First-principles data

At the r²SCAN, harmonic level, ThTc2Si2 (space group I4/mmm) shows a lowest zone-centre optical mode frequency calculated with r2SCAN (negative if imaginary) of 78 cm^-1, a largest vibrational wavenumber at the Brillouin-zone centre (r2SCAN, LO shift omitted) of 387 cm^-1, a lowest phonon frequency at cell-doubling wave vectors from r2SCAN (negative values denote imaginary modes) of 63 cm^-1, a largest imaginary phonon frequency (r2SCAN, given as negative, 0 if none) of 0 cm^-1, an ω_max (r2SCAN) of 395 cm^-1 and a phonon DOS centroid (r2SCAN) of 215 cm^-1.
According to r²SCAN, Heusler Ni2FeGa has a calculated energy band gap of 0.00 eV.
At the r²SCAN level, Ti2Cr2C3 (space group R-3m) shows a heat of formation of -0.55 eV per atom.
At the HSE06, intrinsic part, bands filled at 300 K level, BiPdSe (space group P213) shows a HSE06 SHC of 440 ħ/e S/cm and a σSH (HSE06, spin ∥ spin current) of 10 ħ/e S/cm.